near-interface carbon interstitial in SiO2/4H-SiC(11-20), depth 6.3 Å in 4H-SiC (interface 2), coordination 1C+2Si for q = +2, 1C+3Si for q = -2 by DFT-r2SCAN (remark: one site in one model; the same calculation in HSE06 missed its lab check) -> effective correlation energy U (charge +1) 0.60 eV, effective correlation energy U (charge 0) 0.85 eV, effective correlation energy U (charge -1) 0.34 eV
an interstitial O2 molecule in amorphous In-Ga-Zn oxide (In:Ga:Zn = 2:1:3), at a site beside a void where it rests at charge 0 as a triplet O2 molecule, with O bonded to no metal, and O bonded to Zn at 2.39 Å by DD-PBE0 (remark: a learned potential made the glass; not checked against measurements, and a related check on crystals missed; one site in one model; includes a lasting rearrangement of the glass) -> effective correlation energy U 0.08 eV
near-interface O_i at the GaN(0001)/Al2O3 interface, 3.8 Å into amorphous Al2O3 from interface 1 (Ga face, (0001), of GaN against Al2O3), bonded to 2 Al + 1 O at charge 0 and to 3 Al at charge -2 by DFT-r2SCAN (remark: one site in one model; the same calculation in HSE06 missed its lab check) -> effective correlation energy U (charge -1) -0.12 eV
V_Ga near the interface of SiO2 on the polar faces of Al0.25Ga0.75N, Al0.25Ga0.75N side of interface 1 (metal face (0001), against SiO2), 5.8 Å deep, coordinated by 4 N by HISS (remark: one site in one model; not converged with the cell's size; an unsure charge correction; the same calculation in HSE06 missed its lab check) -> effective correlation energy U (charge -2) 0.47 eV